Calculated properties

r²SCAN gives the (001) facet of tetragonal potassium tetrahydroaluminate (KAlH4) [P4/mmm] an ionization energy of 2.96 eV.